First-principles data

formula & case & functional & remark & result \\
\hline
LiNbO3-type lithium metatantalate & Mg_{i} & DD-RSH-CAM & a lower state may be missing; the guest may have taken a host atom's site; this method missed its lab check & (+1/+2) defect level below the bottom of the conduction band 0.57 eV \\
substitutional N on the O site in amorphous Ga-Zn-O (Ga:Zn = 5:1) & O site, first coordination shell in the undefected structure: 3 Ga at 1.84, 1.88, 1.90 Å & DD-PBE0 & a learned potential made the glass; not checked against measurements, and a related check on crystals missed; a single hole may be bound too weakly; one site in one model & (0/+1) defect level below the bottom of the conduction band 2.62 eV; (-1/0) defect level below the bottom of the conduction band 1.93 eV; (0/+1) defect level above the top of the valence band 2.09 eV; (-1/0) defect level above the top of the valence band 2.78 eV \\
h-BN (monolayer, free-standing), defect: Mn_B & - & r2SCAN+rVV10+SOC & the conduction band edge is a weakly bound state; such values missed their lab check & (0/+1) defect level below the bottom of the conduction band 4.63 eV; (-1/0) defect level below the bottom of the conduction band 2.02 eV \\
O interstitial in amorphous In-Ga-Zn-O (In:Ga:Zn = 10:1:1) & at a site where it relaxes in charge state 0 to a peroxide ion, with O–In bonds of 2.17 and 2.21 Å on one O and 2.16 and 2.24 Å on the other & HISS & a learned potential made the glass; not checked against measurements, and a related check on crystals missed; a single hole may be bound too weakly; one site in one model; includes a lasting rearrangement of the glass & (-1/0) defect level below the bottom of the conduction band 0.08 eV; (-1/0) defect level above the top of the valence band 2.87 eV \\